Simulation summary

| Formula | Space group | Case | Theory | Remark | Result |
|---|---|---|---|---|---|
| the transition state of the gas-phase ligand exchange RhCl3 + Si(CH3)3(N(CH3)2) → Rh(N(CH3)2)Cl2 + SiCl(CH3)3 | - | triplet path | ωB97X-D3(BJ) | - | incipient Si–Cl bond distance 2.26 Å; Mayer bond order of the developing silicon–chlorine bond 0.68 |
| gaseous Se(NH2)(NHtBu) | - | name: amido(tert-butylamido)selenium | ωB97M-V//ωB97X-D3(BJ) | - | Se 4p contribution to the orbital from which the electron is removed in vertical ionisation 85 %; N 2p contribution to the orbital from which the electron is removed in vertical ionisation 7 %; root-mean-square radius of the orbital emptied on vertical ionisation 1.6 Å |
| a bilayer of GaSe-type Ga2SSe (Se-Ga-Ga-S from the bottom) on GaS in AbbA CaaC stacking | - | sites lettered from the bottom, anions in capitals, strained to a common lattice | rev-vdW-DF2 | not checked against measurements | potential step (top vacuum minus bottom vacuum) -214.9 mV; rigid-layer shear (C) mode frequency 15.2 1/cm; interlayer breathing mode frequency in the rigid-layer approximation 28.2 1/cm |
| B on Si's site with added H near the interface of Si4O5N2 on Si(001) | - | 1.1 Å into the Si from interface 1 | TASK | one site in one model; one charge is only metastable; includes a wider rearrangement of the stack; the same calculation in HSE06 missed its lab check | E(+2/+1) − E<sub>V</sub>, with E<sub>V</sub> of Si 1.41 eV; E(+1/0) − E<sub>V</sub>, with E<sub>V</sub> of Si -2.90 eV |
| germanium (Ge) | - | aluminum on a lattice site adjacent to an interstitial hydrogen atom (Al<sub>Ge</sub>–H<sub>i</sub>), at the measured lattice, charge 0, Cs symmetry, local vibrational mode: the 3rd highest of 5 | r2SCAN | the cell may be too small | harmonic frequency ω 409 1/cm; harmonic vibrational frequency (64-site supercell, single k-point) 412 1/cm; harmonic LVM frequency ω after D-for-H substitution at the defect 407 1/cm |
| zinc telluride (ZnTe) | - | zinc-site aluminum adjacent to the zinc vacancy (AlZn–VZn), charge -1, Cs symmetry, local vibrational mode: the 3rd highest of 3 | r2SCAN | - | KE(defect Al)/KE(mode) 0.88; kinetic energy fraction of the mode localized on the larger contributor of the 2 Te neighbors at 2.67 Å from the defect Al 0.05; lesser of the fractional contributions to the mode kinetic energy from the 2 Te neighbours 2.67 Å away from the Al of the defect 0.04; displacement angle θ relative to ⟨110⟩ (defect Al) 1 degrees |
| vitreous ZnSnO<sub>3</sub> | - | one H2 molecule, guest in the most stable position of one cell, its centre 2.32 Å from the nearest atom of the empty glass, nearest guest–host pair H–O at 2.23 Å | r²SCAN on r²SCAN+rVV10 geometries | not checked against measurements; a learned potential made the glass; for the intact gas, which may also react with the glass | solution energy (relative to the free gas, negative if bound) 0.39 eV |
| cobalt monosilicide (CoSi) | P2<sub>1</sub>3, #198 | migration of the boron interstitial, p(B<sub>2</sub>H<sub>6</sub>) = p(H<sub>2</sub>) = 1 bar, assuming a dilute solution and no compound formation | r²SCAN + harmonic transition-state theory | not checked against measurements | log10 P (permeability in atoms/m/s, T = 100 °C) -33.1; log10 P (permeability in atoms/m/s, T = 400 °C) -5.9; log10 P (permeability in atoms/m/s, T = 800 °C) 6.8 |
| single-layer CuLaP<sub>2</sub>S<sub>6</sub> with the CuInP<sub>2</sub>S<sub>6</sub> structure | - | dipole-down state, relaxation started from a polar geometry | r²SCAN+rVV10 | not checked against measurements; another form is lower than the polar one | geometric thickness (between the outermost planes of atomic centers) 3.38 Å; vertical electric polarisation P_2D (upwards taken as positive) -0.360 pC/m; electrostatic potential step ΔV (upper minus lower vacuum) -0.041 V |
| vacancy-compensated Ag-doped Hf<sub>0.5</sub>Zr<sub>0.5</sub>O<sub>2</sub> in the antipolar Pbca structure, 6.25% Ag on cation sites, 4.69% V_O on O sites | - | unstressed, disorder represented by a single Hf<sub>15</sub>Zr<sub>15</sub>Ag<sub>2</sub>O<sub>61</sub> quasirandom cell | PBEsol | not checked against measurements | calculated bandgap energy (counting any defect levels) 2.50 eV |
| SiHI2 adsorbed on Si-terminated MnP-type RhSi(011) (axes b < a < c) precovered with 4.4 PF3 per nm² | - | 1.58 nm² cell | optB88-vdW//rev-vdW-DF2 | the same calculation in rev-vdW-DF2 missed its lab check on clean surfaces | ΔE<sub>f</sub> (vs. HI(g), SiH<sub>4</sub>(g), H<sub>2</sub>(g)) -1.69 eV |
| scandium substituting for a single silicon atom 3.1 Å beneath the nickel-terminated (100) surface of delta-Ni<sub>2</sub>Si | - | axis convention b < a < c | RPBE on rescaled rev-vdW-DF2 geometries | the same calculation in rev-vdW-DF2 missed its lab check on pure metals; the clean slab may be magnetic; run without spin, though it may be magnetic; metastable, as a structure with a displaced host atom lies lower | Sc_Si defect formation energy with chemical potentials from solid Sc and solid Si 0.87 eV |
| 4H-silicon carbide | - | silicon-site aluminum adjacent to silicon-site magnesium (AlSi–MgSi), ground-state structure at each charge state q | HSE06 | the spin is unsure; not checked against measurements | relaxation volume in charge state -1 with the Fermi level at the valence band maximum 11.3 Å^3; relaxation volume for q = -1, E<sub>F</sub> at the CBM 10.9 Å^3; ∂E^f/∂ε<sub>biax</sub>, (001) plane, tensile ε > 0, q = -1, E<sub>F</sub> = VBM -300 meV/%; strain derivative of the defect formation energy for uniaxial stress along [100] (tensile strain positive), charge state -1, E<sub>F</sub> at the VBM, minimum over defect orientations -153 meV/%; strain coefficient of the formation energy (tension positive) for uniaxial loading along [100] with free lateral relaxation, most positive over orientations, charge -1, Fermi level at E<sub>V</sub> -102 meV/% |
| B at the Σ17 (530)[001] symmetrical tilt grain boundary in body-centred cubic W | - | 1 solute atom per 0.88 nm² | r2SCAN | only its sign was checked against measurements | ΔW<sub>sep</sub> per solute atom (Rice-Wang), solute at the most stable site of either fracture surface, negative for embrittlement -0.05 eV; change in ideal work of separation per area, solute in its most stable free-surface site on either side -0.01 J m⁻² |
| amorphous In-Ga-Zn oxide (In:Ga:Zn = 3:2:1) | - | O atom (bonded to 3 In and 1 Ga; 3.56 Å from the defect) at an O vacancy (charge 0; the missing O was bonded to 1 In, 1 Ga and 1 Zn; nearest metals Zn at 2.1 Å, In at 2.3 Å, Ga at 2.5 Å, Ga at 2.6 Å and Zn at 3.2 Å) | LAK on r²SCAN geometries | such values missed their lab check; a learned potential made the glass | C_Q(¹⁷O) -2.64 MHz |
| rutile titanium dioxide | - | titanium-site gallium adjacent to the oxygen vacancy (GaTi–VO), charge +2, spin 1/2, about C1 symmetry, nucleus: Ti with 6 O at 1.80 to 2.18 Å, 2.18 Å from the atom with the most spin | HSE06 | - | smallest-magnitude principal value of the ⁴⁷Ti hyperfine tensor 2.39 MHz; intermediate-magnitude principal value of the ⁴⁷Ti hyperfine tensor 2.70 MHz; principal value of A(⁴⁷Ti) with the largest magnitude 3.05 MHz; core correction A<sub>1c</sub> to the isotropic ⁴⁷Ti HFCC -0.63 MHz |
| antimony telluride (Sb<sub>2</sub>Te<sub>3</sub>) | - | Sb primary knock-on atom (PKA), tetradymite structure, primary knock-on atom coordinated by 6 Te, 140-atom simulation cell at 0 K with the r2SCAN+rVV10 lattice, recoil roughly parallel to one bond, toward the neighbour (about 3° off), 3° from the nearest bond direction, 54° from [0001], straight-line path passing 0.1 Å from the Te atom 3.0 Å ahead, single 14.3 eV recoil event | r²SCAN molecular dynamics | - | PKA kinetic energy at t = 862.8 fs 0.06 eV; PKA kinetic energy at t = 1290.3 fs 0.02 eV |
| near-surface diffusion of atomic S into the Nb(110) slab | - | 1.6 sulfur atoms nm⁻², surface to subsurface (depth ≤ 2.15 Å), most stable site in each region | RPBE + harmonic transition-state theory on rescaled rev-vdW-DF2 geometries and vibrations | not checked against measurements | log10 k (k in s⁻¹) at 200 °C -17.0; log10 k (k in s⁻¹) at 300 °C -11.9; log10 k (k in s⁻¹) at 400 °C -8.3 |
| a-GaZnO (Ga:Zn = 1:5) | - | O atom (bonded to 1 Ga and 3 Zn; 2.51 Å from the defect) at interstitial H (charge -1; as H on metal; nearest metals Zn at 1.6 Å, Zn at 1.8 Å, Zn at 3.0 Å, Zn at 3.0 Å and Zn at 3.2 Å) | r2SCAN | such values missed their lab check; a learned potential made the glass; usually not the lowest form at this charge; the sign means little, as η is near 1 | C_Q(¹⁷O) -1.91 MHz; electric-field-gradient (EFG) asymmetry η 0.90 |
| MgZnO2 (Pmc21) with Sn on 6.25% of the Zn sites (1.3×10²¹ cm⁻³) | - | ordered alloy, periodic array of neutral dopants, at the undoped r2SCAN lattice, no spin-orbit coupling | r2SCAN | not checked against measurements | calculated center of gravity of the in-gap impurity band relative to the valence-band maximum 1.63 eV; calculated energy of the in-gap impurity band bottom with respect to the valence band edge 1.40 eV; calculated upper edge of the in-gap impurity band relative to the VBM 1.69 eV; proportion of in-gap impurity band states occupied by electrons 100 %; Sn contribution to the impurity band in the band gap 27 %; proportion of the impurity-induced gap states on the tin atom's nearest neighbours 51 % |
| dissociation of adsorbed cyclo[CCCH<sub>2</sub>CHCHCHCHCH] into cyclo[CCCH<sub>2</sub>CHCCHCHCH]* and H* on Rh(100) | - | - | harmonic transition-state theory on rev-vdW-DF2 | this method missed its lab check on barriers | log10 of the forward rate coefficient in s⁻¹ at 200 °C 8.8; log10 of the forward rate coefficient in s⁻¹ at 300 °C 9.5; log10 of the forward rate coefficient in s⁻¹ at 400 °C 10.1; log10 of the site-normalized backward rate constant in s⁻¹ at unit coverages, 300 °C 8.4 |
| the reaction AlH3(N(CH3)3)* → AlH2(N(CH3)3)* + H* on Al/Ni-terminated NiAl(110) precovered with 1.2 iPr-dad per nm² | - | 1.64 nm² cell, iPr-dad: 1,4-diisopropyl-1,4-diazabutadiene | rev-vdW-DF2 | - | Al-H separation at the saddle point for the dissociating bond 2.40 Å; modulus of the imaginary harmonic frequency of the transition structure on a rigid slab 375 1/cm; q<sub>Bader</sub>(ads) at the TS 0.34 e; zero-point energy contribution to the forward activation barrier -0.05 eV |
| wurtzite ZnO | P63mc | Tc on Zn's site, in its lowest form at each charge | DD-r²SCAN | not checked against measurements | relaxation volume in charge state +3 with the Fermi level at the valence band maximum 16.2 Å^3; relaxation volume for q = +3, E<sub>F</sub> at the CBM 23.6 Å^3; ∂E^f/∂ε<sub>biax</sub>, (001) plane, tensile ε > 0, q = +3, E<sub>F</sub> = VBM -261 meV/%; linear coefficient of E<sub>f</sub>(ε) for uniaxial stress in the [100] direction, ε > 0 in tension, charge state +3, ε<sub>F</sub> at the VBM -71 meV/% |
| amorphous-phase In<sub>2</sub>O<sub>3</sub> | - | O atom (neighbours In at 2.13 Å (which has 5 O), In at 2.15 Å (6 O), In at 2.25 Å (5 O), In at 2.35 Å (6 O); 2.44 Å from the defect) at an O vacancy holding one H (charge +1; as H on metal; the missing O was bonded to 4 In; nearest metals In at 2.3 Å, In at 2.4 Å, In at 2.5 Å, In at 2.6 Å and In at 3.5 Å) | LAK ΔSCF on r²SCAN geometries | not checked against measurements; a learned potential made the glass; without the cell's charged background, about 0.2 eV higher per unit of positive charge | O 1s core-level shift (CLS) from the mean O binding energy in the pristine film -0.17 eV |